[PET-OMat-S (machine-learned potential)] cubic Al2Mo in Fm-3m, cubic: cell volume per atom = 18.7 A^3/atom
[r²SCAN] In2Ge2O7 in Fd-3m, at 6 GPa: calculated direct gap Eg,dir = 2.326 eV [expt.: In2Ge2O7 (C2/m) at ambient pressure: band gap 4.43 eV]
[GGA-PBEsol] trigonal LaYO3 (lanthanum yttriate) in P3m1, trigonal, ε_[0001] = +0.75%, uniaxial (remark: doubtful): hole effective mass mh* harmonically averaged over directions = 1.116 mₑ
[GGA-PBE] monoclinic GeSiO4 in Cm, monoclinic, Cm ordering, 50% unlike pairs: density = 2.377 g/cc, average nearest-neighbor distance = 1.682 Å, unit cell dimension a = 9.936 Å, unit-cell edge length b = 10.53 Å, cell length c = 9.926 Å, β (conventional cell) = 117.6 deg
[GGA-PBEsol] AlNi in R-3m, on the lattice of AlCu: DOS within ~0.2 eV of EF = 0.469 states/eV per atom, average Fermi velocity = 5.630 10⁵ m/s, largest on-site spin moment = 0.000 Bohr magnetons
[GGA-PBE] hcp Mn in P63/mmc (remark: without LO-TO splitting): highest-frequency Γ mode without LO–TO splitting = 136 cm⁻¹
[HSE06@PBE] rhombohedral Sr2HgB2O6 in R-3m, rhombohedral, -2% isotropic strain within the (0001) plane: calculated direct gap Eg,dir = 3.152 eV
[GGA-PBEsol] rhombohedral MnCo3PbGa3 in R3, rhombohedral, +1% isotropic strain within the (0001) plane: unit cell dimension a = 6.825 Å, cell length c = 8.306 Å, density = 9.635 g/cc, average nearest-neighbor distance = 2.443 Å, shortest Pb–neighbor distance in the first coordination shell = 2.595 Å, longest Pb bond length in the first coordination shell = 3.142 Å